[r2SCAN] orthorhombic GdNiGa4 (No. 63): largest spin moment within a sphere = 7.07 μB
[r2SCAN] triclinic CaLa2Y6 (No. 2): largest spin moment within a sphere = 0.40 μB
[r2SCAN] orthorhombic CuInTiSe3 (No. 63): elastic constant (C44) = 9.8 GPa, elastic constant (C55) = 28.9 GPa, elastic constant (C66) = 24.9 GPa
[r2SCAN] monoclinic NaLi3U2Se6 (No. 12): states at the Fermi level = 0.34 per eV per atom
[r²SCAN+rVV10] triclinic C10H18Cl3N2O5Tb (No. 2): hole mass (at 8° from [110]) = 3.7 m_e, hole mass (at 19° from [1−10]) = 8.4 m_e
[r²SCAN+rVV10] monoclinic C10H7N3O5Zn (No. 9): field gradient Vzz (Zn) = -6.01 ×10²¹ V/m², field gradient's asymmetry (Zn) = 0.97, quadrupole coupling size (Zn) = 17.7 MHz, highest NQR line (Zn) = 4.71 MHz
[r2SCAN] Mn4Ir2GaSi (P-4m2): electrons per atom (filled shells, Ga 4p) = 2.7, band centre from the Fermi level (filled shells, Ga 4p) = -4.14 eV, electrons per atom (filled shells, Si 3p) = 3.2, band centre from the Fermi level (filled shells, Si 3p) = -4.88 eV
[r²SCAN+rVV10] EuGe3I8 (P3m1): electrons per atom (filled shells, Eu 5d) = 1.4, electrons per atom (filled shells, Eu 4f) = 7.0, band centre from the valence band top (filled shells, Eu 4f) = -0.18 eV, electrons per atom (filled shells, Ge 4s) = 2.0, band centre from the valence band top (filled shells, Ge 4s) = -8.29 eV, electrons per atom (filled shells, Ge 4p) = 1.9
[r2SCAN] tetragonal ScIrGe (No. 129): permittivity at 633 nm (ε1) = 12, permittivity at 633 nm (ε2) = 10
[r2SCAN] Rh2AgSi (P4/mmm): absorption of a small sphere in water (400 to 700 nm) = 17 μm²/μm³, absorption of a small sphere in water (700 to 1350 nm) = 5.8 μm²/μm³
[r²SCAN shifted to the HSE06 gap] Gd3MgAlS7 (P63): refractive index at long wavelengths = 2.38, electronic permittivity = 5.66, refractive index at 589 nm = 2.47, birefringence at long wavelengths = 0.008, birefringence at 589 nm = 0.008, Abbe number = 20
[r2SCAN] cubic Ni2NbSn (No. 225): elastic constant (C11) = 215 GPa, elastic constant (C12) = 177 GPa, elastic constant (C44) = 83.7 GPa